Calculated properties

tetragonal NbZn₂Al₃ (P4/mmm) / r2SCAN / ρ0λ along c 13.48 10⁻¹⁶ Ω m²
tetragonal La₂AuO₂ (I4/mmm) / r2SCAN / ρ0λ along c 1340 10⁻¹⁶ Ω m²
YTaGa (P4/nmm) / PBEsol / ρ0λ along c 60.68 10⁻¹⁶ Ω m² / Poisson's ratio (Hill) 0.310
rhombohedral RuPdO₂ (R3̄m) / r2SCAN (remark: doubtful: two programs disagree under PBEsol) / ρ0λ along c 86.58 10⁻¹⁶ Ω m²
hexagonal TiC (P6/mmm) / r2SCAN / ρ0λ along c 12.39 10⁻¹⁶ Ω m²
AgCuAl4 (R-3m), on the lattice of RuCuAl4 / PBEsol / ρ0λ along c 10.64 10⁻¹⁶ Ω m²
tetragonal YNbGa (P4/nmm) / r2SCAN / ρ0λ along c 77.63 10⁻¹⁶ Ω m²
tetragonal Ca₂AgIn (P4/mmm) / r2SCAN / ρ0λ along c 14.98 10⁻¹⁶ Ω m²
Sb2AlAs3 (P-3m1) / r2SCAN / ρ0λ along c 11.53 10⁻¹⁶ Ω m²
tetragonal Ti₂Mo₂GeSi (P4mm) / PBEsol / ρ0λ along c 18.98 10⁻¹⁶ Ω m²
tetragonal LuIn₂Al (P4/mmm) / r2SCAN / ρ0λ along c 12.72 10⁻¹⁶ Ω m²
tetragonal TaHfMoRh (P4mm) / r2SCAN / ρ0λ along c 41.74 10⁻¹⁶ Ω m²
tetragonal LaSi₂Al₂ (I4/mmm), with the lattice vectors of LaGa₂Al₂ / r2SCAN / ρ0λ along c 9.819 10⁻¹⁶ Ω m²
tetragonal Sr₂IrZnC (P4/mmm) / r2SCAN / ρ0λ along c 9.589 10⁻¹⁶ Ω m²
hexagonal Be (P6₃/mmc) / revTPSS / ρ0λ along c 23.40 10⁻¹⁶ Ω m²
VAu3Cu2 (P4/mmm) / r2SCAN (remark: not the ground state; doubtful) / ρ0λ along c 15.19 10⁻¹⁶ Ω m²